Mg3Hf3Zr in P63/m, (0001) surface, 7.4 Å film
functional: N12
work function: 3.78 eV